We ran DFT-r2SCAN on B33 HfPt and found that its ρ is 16.63 g/cm³, its energy relative to competing phases is -139 meV/atom, its cohesive energy per atom is 7.24 eV/atom and its DOS(E_F) is 0.40 per eV per atom.